DFT results

Task: estimate the rSCAN result for InGaB4As6 (Cm).
Answer: theoretical band gap 0.52 eV

Q: What does AM05 give for Ga6P2AsSb3 (P3m1) (on the lattice of Al6P2AsSb3)?
A: The theoretical band gap is 0.00 eV.

Q: What does LDA give for Ca3SnF2 (Cmcm) (under 2 GPa pressure)?
A: The theoretical band gap is 1.00 eV.

Q: What does r2SCAN give for La2CuAu3Sn4 (P-4m2) (+0.8% isotropic strain within the (110) plane)?
A: The theoretical band gap is 0.00 eV.

Q: What does SCAN0 give for SnSi5 (P2/c) (lattice parameters set to GeSi5 values)?
A: The theoretical band gap is 1.39 eV.

Task: estimate the PBEsol result for Sc3ZrNi2 (P4/mmm).
Answer: theoretical band gap 0.00 eV

Q: What does LDA+SOC give for Y2MnPt3Si4 (P-4m2)?
A: The theoretical band gap is 0.00 eV.

Q: What does ωB97X give for SrTa4O11 (P6322) (under 16 GPa pressure)?
A: The theoretical band gap is 10.56 eV.

Q: What does HSE06 give for Ga2B2N3Sb (P3m1)?
A: The theoretical band gap is 0.00 eV.

Q: What does r2SCAN give for C20H20F6O4PS12 (P-1) (under 0.5 GPa pressure)?
A: The theoretical band gap is 0.00 eV.

Task: estimate the WC result for NbFeGa5 (P4/mmm) (lattice parameters set to ZrFeGa5 values).
Answer: theoretical band gap 0.00 eV

Task: estimate the PBEsol result for RbB3S5 (P1).
Answer: theoretical band gap 2.41 eV

Q: What does B1WC give for TiSHCl (R3m)?
A: The theoretical band gap is 2.24 eV.

Q: What does OFR2 give for HfTa2NbC3 (R3m)?
A: The theoretical band gap is 0.00 eV.

Q: What does r2SCAN+SOC give for AgCu2In5 (Cm) (-2.4% isotropic strain within the (001) plane)?
A: The theoretical band gap is 0.00 eV.

Task: estimate the GW (G₀W₀@PBEsol) result for C5H10N2O5 (C2/c) (at 0.5 GPa).
Answer: theoretical band gap 7.91 eV